DFT results

Calculations on Cl substituting for N (site 2 of 3) in Ti8N4O in P-4m2 (1 in 8) with r²SCAN yield a density of states within about 0.4 eV of the Fermi level of 0.613 states/eV per atom.

With LDA, we obtain for a sheet of Ag2MoBr6 in R-3 (2 layers) a density of states within about 0.2 eV of the Fermi level of 0.562 states/eV per atom, a spin polarisation near the Fermi level of 99.49 % and a largest spin moment on one atom of 1.683 μB.

Calculations on monoclinic La4GeSb in P2_1/m, monoclinic with r²SCAN yield a density of states within about 0.4 eV of the Fermi level of 1.060 states/eV per atom.

Calculations on an atomically thin sheet of orthorhombic ScSeCl in Pmmn, orthorhombic (3L) with HSE06+D3 yield a mean distance to the nearest neighbour of 2.566 Å, a height between the outermost atoms of 20.76 Å and a mean spacing of the layers of 7.631 Å.

With LDA, we obtain for HfPdNi in I4mm (remark: doubtful: it includes the strain energy of another functional's geometry) a formation energy of -0.6 eV per atom.

With PBEsol, we obtain for a neutral gold monovacancy (V(Au)) in cubic TaFe4Au in F-43m, cubic (supercell size: 24 atoms) a density of states within about 0.4 eV of the Fermi level of 0.876 states/eV per atom, a spin polarisation near the Fermi level of -10.74 %, a net spin moment of the cell of 23.65 μB and a largest spin moment on one atom of 1.746 μB.

With HSE06, we obtain for tetragonal MgMo4Ir5 in P4/mmm, tetragonal (remark: doubtful: it includes the strain energy of another functional's geometry) a formation energy of -0.3 eV per atom.

Calculations on tellurium replacing silver (Te(Ag)) in delafossite silver indium oxide in R-3m, rhombohedral (Te doping level: 14.3%) with HSE06 yield a net spin moment of the cell of 1 μB and a largest spin moment on one atom of 0.199 μB.